[HSE06 ΔSCF on r²SCAN+rVV10 geometries] a-HfO2 (6.7 OH/nm²), N atom (in C6H16HfN2; bonded to 2 C and Hf; one of 2 alike) of the adsorbed product of the step O-H* + O-Hf(NEtMe)3* → (O)2Hf(NEtMe)2* + HNEtMe (earlier: Hf(NEtMe)4 binds at O-H and loses NEtMe as HNEtMe), coverage 0.84 per nm² (remark: not checked against measurements; one small patch, and a learned potential made the glass; the product may have lower forms): N 1s binding energy shift vs. N bound to 2 C and Hf in gaseous TEMAH = -0.96 eV
[PBEsol ΔSCF on r²SCAN+rVV10 geometries] zinc-blende ZnS(110) at 1 ML H2S (one per top Zn), a third of it split into SH and H, N atom (in C2H8N, which has no bond to the surface; bonded to 2 H and 2 C; donating 2 H bonds to S) of reacted HNMe2 (turned into C2H8N (with H from the slab, with no bond to the surface)), coverage 0.82 per nm² (remark: not checked against measurements; the surface is metastable, as it has a lower form; other products may be lower): N 1s binding energy shift referenced to N bonded to H and 2 C in gaseous HNMe2 = 1.71 eV
[RPBE ΔSCF on r²SCAN+rVV10 geometries] structurally distorted (100)-oriented cubic TaN with a bare surface, N atom (bonded to 2 C and Hf, and to Ta of the surface; N-C 1.47 Å, N-Hf 2.12 Å, N-surface Ta 2.35 Å) of intact adsorbed Hf(NMe2)4, coverage 0.65 per nm² (remark: not checked against measurements; the thin slab distorts; the surface is metastable, as it has a lower form; the slab is probably too thin, so it may be 0.4 eV off; the hole is probably overscreened in this small cell): N 1s CLS (reference: N bonded to 2 C and Hf in gaseous Hf(NMe2)4, adsorbate-free surface WF added) = 0.15 eV
[HSE06 ΔSCF on r²SCAN geometries] w-AlN, nearest-neighbor Si_Al–Li_Al pair, charge -1, atom: N with 1 Si at 1.70 Å, 2 Al at 1.86 to 1.87 Å and 1 Li at 2.10 Å, 1.7 Å from the defect (remark: such values missed their lab check): N 1s binding energy shift with respect to the pristine bulk = -0.74 eV
[RPBE ΔSCF on r²SCAN+rVV10 geometries] pristine tungsten (110) substrate, N atom (in CH3N; bonded to C, and to 3 W of the surface) of the adsorbed product of the step NMe2* → NMe* + CH3* (earlier: NMe2 is adsorbed alone), coverage 0.88 per nm² (remark: not checked against measurements; the product may have lower forms): core-level N 1s binding-energy shift (relative to N bonded to H and 2 C in gaseous HNMe2, after adding the adsorbate-free surface's work function) = -2.58 eV
[r²SCAN ΔSCF on r²SCAN+rVV10 geometries] clean (010)-oriented NiSi surface (Pnma convention, b shorter than a and c), N atom (bonded to 2 C and Hf; one of 2 alike) of intact adsorbed Hf(NMe2)4, coverage 0.44 per nm² (remark: not checked against measurements; the thin slab distorts; the surface is metastable, as it has a lower form; partly dissociated, with a bond stretched by over 18%): N 1s CLS (reference: N bonded to 2 C and Hf in gaseous Hf(NMe2)4, adsorbate-free surface WF added) = -0.22 eV, initial-state contribution to ΔE_B(N 1s), referred to the vacuum level by adding the adsorbate-free slab's work function, relative to the N site with one Hf and 2 C neighbors in Hf[N(CH3)2]4(g) = 1.63 eV, final-state (screening) part of the N 1s shift (relative to N bonded to 2 C and Hf in gaseous Hf(NMe2)4, after adding the adsorbate-free surface's work function) = -1.85 eV
[PBEsol ΔSCF on r²SCAN+rVV10 geometries] pristine copper (111) substrate, N atom (in C6H18N3Sn; bonded to 2 C and Sn; one of 2 alike) of reacted Sn(NMe2)4 (split into C6H18N3Sn (on Cu) and C2H6N (on Cu)), coverage 0.67 per nm² (remark: not checked against measurements; other products may be lower): Fermi-referenced nitrogen 1s binding energy plus the adsorbate-free surface's work function, minus the 1s binding energy of nitrogen bonded to 2 C and Sn in gaseous Sn(NMe2)4 = -0.98 eV
[PBEsol ΔSCF on r²SCAN+rVV10 geometries] pristine p(2×2)-reconstructed Si(100) with buckled dimers, N atom (in C9H17HfN2; bonded to 2 C and Hf) of the adsorbed product of the step HfCp(NMe2)3 → Hf(C5H5)(NMe2)2* + NMe2*, coverage 0.85 per nm² (remark: not checked against measurements; the product may have lower forms): N 1s CLS referenced to N bonded to 2 C and Hf in free CpHf(NMe2)3, average of 3 like atoms = 0.51 eV
[RPBE ΔSCF on r²SCAN+rVV10 geometries] bare Ni(111), N atom (in C6H18N3Ti; bonded to 2 C and Ti; one of 2 alike) of the adsorbed product of the step Ti(NMe2)4 → Ti(NMe2)3* + NMe2*, coverage 1.20 per nm² (remark: not checked against measurements; the product may have lower forms; the hole is probably overscreened in this small cell): N 1s BE shift vs. N bonded to 2 C and Ti in Ti(NMe2)4(g) (adsorbate-free surface WF added) = -0.04 eV
[r²SCAN ΔSCF on HSE06 geometries] Al2SiO5 on GaN(0001), N atom (bonded to 1 Ge at 1.92 Å and 3 Ga at 1.96 to 2.02 Å; bonded to the added Ge; 1.5 Å into the GaN from the interface at the Ga face (0001) of GaN) at a Ga dangling bond (backed by three N) with Ge in place of the Ga (charge +1; spin moment 1 μB; 0.9 Å into the GaN from the interface at the Ga face (0001) of GaN) in a stack (remark: atoms' shifts narrowly missed their lab check; one small model of the interface; the mean of any spin-split line): N 1s BE shift vs. the same atom without the defect = 1.01 eV
[RPBE ΔSCF on r²SCAN+rVV10 geometries] pristine iridium (111) substrate, N atom (in C8H24N4Ta; bonded to 2 C and Ta, and to Ir of the surface; one of 2 alike) of the adsorbed product of the step Ta(NMe2)5 → Ta(NMe2)4* + NMe2*, coverage 0.98 per nm² (remark: not checked against measurements; the product may have lower forms): core-level N 1s binding-energy shift (relative to N bonded to 2 C and Ta in gaseous Ta(NMe2)5, a mean over 5 such atoms, after adding the adsorbate-free surface's work function) = 0.81 eV
[r²SCAN ΔSCF on HSE06 geometries] polar-oriented GaN with SiO2 overlayers, N atom (bonded to 4 Ga at 1.88 to 1.98 Å; 2.8 Å from the defect's centre; 1.4 Å into the GaN from the interface at the Ga face (0001) of GaN) at an O vacancy with added F (charge +1; 1.0 Å into the amorphous SiO2 from the interface at the Ga face (0001) of GaN) in a stack (remark: atoms' shifts narrowly missed their lab check; one small model of the interface): N 1s core-level shift (CLS) from the mean binding energy inside the GaN in the absence of the defect = 0.73 eV
[r²SCAN ΔSCF on r²SCAN+rVV10 geometries] pristine TiN(100), N atom (in C3H10NSi; bonded to H and Si, and to Ti of the surface) of the adsorbed product of the step SiMe3(NHSiMe3) → SiMe3* + NHSiMe3*, coverage 0.86 per nm² (remark: not checked against measurements; the program warned about the relaxation's electronic state; the product may have lower forms; the hole is probably overscreened in this small cell): core-level N 1s binding-energy shift (relative to N bonded to H and 2 Si in gaseous SiMe3(NHSiMe3), after adding the adsorbate-free surface's work function) = -3.12 eV, final-state (screening) part of the N 1s shift (relative to N bonded to H and 2 Si in gaseous SiMe3(NHSiMe3), after adding the adsorbate-free surface's work function) = -2.41 eV
[r²SCAN ΔSCF on r²SCAN+rVV10 geometries] bare β-Ga2O3 (010) surface, N atom (bonded to 2 C and Si, and to Ga of the surface) of intact adsorbed SiMe3(NMe2), coverage 0.73 per nm² (remark: not checked against measurements; the surface is metastable, as it has a lower form): N 1s core-level shift relative to N bonded to 2 C and one Si in gas-phase SiMe3(NMe2) = 1.86 eV, initial-state N 1s CLS (ref.: N bonded to 2 C and Si in gas-phase DMATMS) = 3.35 eV, N 1s binding energy shift due to final-state screening (reference: nitrogen attached to 2 C and one Si in an isolated SiMe3(NMe2) molecule) = -1.49 eV
[RPBE ΔSCF on r²SCAN+rVV10 geometries] pristine molybdenum (110) substrate, N atom (bonded to 2 C and Zr, and to Mo of the surface; one of 3 alike) of intact adsorbed ZrCp(NMe2)3, coverage 0.89 per nm² (remark: not checked against measurements): core-level N 1s binding-energy shift (relative to N bonded to 2 C and Zr in gaseous ZrCp(NMe2)3, a mean over 3 such atoms, after adding the adsorbate-free surface's work function) = 0.52 eV
[HSE06 ΔSCF] pseudomorphic Al0.25Ga0.75N on GaN(0001), N atom (bonded to 4 Ga at 1.92 to 1.97 Å; 3.2 Å from the defect's centre; 6.1 Å into the GaN from the interface at the N face (000-1) of GaN) at an N vacancy (charge -1; 6.2 Å into the GaN from the interface at the N face (000-1) of GaN) in a stack (remark: atoms' shifts narrowly missed their lab check; one small model of the interface; the alloy is an ordered stand-in): N 1s BE shift vs. the same atom without the defect = -0.62 eV
[HSE06 ΔSCF on r²SCAN geometries] β-Si3N4 (space group P63/m), P on Si's site next to Ti on Si's site, charge +1, atom: N with 1 P at 1.62 Å, 1 Si at 1.75 Å and 1 Ti at 1.94 Å, 1.6 Å from the defect (remark: such values missed their lab check): N 1s XPS chemical shift vs. the equivalent site in the defect-free crystal = 0.71 eV, N 1s core-level binding energy shift relative to the average over N sites in the perfect crystal = 0.81 eV
[RPBE ΔSCF on r²SCAN+rVV10 geometries] Ru(0001), with a quarter layer of O in hcp hollows (2×2), N atom (bonded to 2 C and Hf; one of 2 alike) of intact adsorbed HfCp(NMe2)3, coverage 0.99 per nm² (remark: not checked against measurements; the hole is probably overscreened in this small cell): core-level N 1s binding-energy shift (relative to N bonded to 2 C and Hf in gaseous HfCp(NMe2)3, a mean over 3 such atoms, after adding the adsorbate-free surface's work function) = -0.06 eV
[PBEsol ΔSCF on r²SCAN+rVV10 geometries] pristine tantalum (110) substrate, N atom (in C6H18N3Ti; bonded to 2 C and Ti) of the adsorbed product of the step Ti(NMe2)4 → Ti(NMe2)3* + NMe2*, coverage 0.81 per nm² (remark: not checked against measurements; the product may have lower forms): N 1s BE shift vs. N bonded to 2 C and Ti in Ti(NMe2)4(g) (adsorbate-free surface WF added) = 0.06 eV
[PBEsol ΔSCF on r²SCAN+rVV10 geometries] bare C54-TiSi2(001), N atom (bonded to 2 C and Ta; N-C 1.43 to 1.45 Å, N-Ta 2.04 Å; one of 4 alike) of intact adsorbed Ta(NMe2)5, coverage 0.64 per nm² (remark: not checked against measurements; the thin slab distorts; the surface is metastable, as it has a lower form; at best metastable, as a reacted form is lower; the hole is probably overscreened in this small cell): core-level N 1s binding-energy shift (relative to N bonded to 2 C and Ta in gaseous Ta(NMe2)5, a mean over 4 such atoms, after adding the adsorbate-free surface's work function) = -0.49 eV
[LAK ΔSCF on r²SCAN geometries] TiN(001)/m-HfO2(010)/TiN(001) (+7.5 O/nm²), N atom (bonded to 1 C at 1.42 Å and 4 Ti at 2.16 to 2.22 Å; bonded to the added C; in the electrode's outer plane) at C on O's site (1.0 Å outside the electrode's outer plane) in a stack (remark: atoms' shifts narrowly missed their lab check; one small model of the interface; includes a wider rearrangement of the stack; atoms move off their sites): N 1s BE shift vs. the same atom without the defect = 1.59 eV
[HSE06 ΔSCF on r²SCAN+rVV10 geometries] fluorine-passivated anatase TiO2(101), 5.2 terminal + 5.2 bridging F per nm², N atom (bonded to 2 C, and to Ti of the surface) of intact adsorbed pyridine, coverage 0.86 per nm² (remark: not checked against measurements): N 1s binding energy shift referenced to N bonded to 2 C in gaseous C5H5N = 1.61 eV
[HSE06 ΔSCF on r²SCAN geometries] wurtzite GaN, nearest-neighbor Li_Ga–Ge_Ga pair, charge -1, atom: N with 1 Ge at 1.82 Å, 2 Ga at 1.92 Å and 1 Li at 2.09 Å, 1.8 Å from the defect (remark: such values missed their lab check): N 1s binding energy shift with respect to the pristine bulk = -0.70 eV
[r²SCAN ΔSCF on r²SCAN+rVV10 geometries] bare α-Al2O3(0001), N atom (bonded to 2 C and Si, and to Al of the surface; one of 2 alike) of intact adsorbed SiH2(NMe2)2, coverage 0.73 per nm² (remark: not checked against measurements; partly dissociated, with a bond stretched by over 18%; a bond of the surface opens): core-level N 1s binding-energy shift (relative to N bonded to 2 C and Si in gaseous SiH2(NMe2)2) = -0.25 eV, initial-state part of the N 1s shift (relative to N bonded to 2 C and Si in gaseous SiH2(NMe2)2) = 0.71 eV, final-state (screening) part of the N 1s shift (relative to N bonded to 2 C and Si in gaseous SiH2(NMe2)2) = -0.96 eV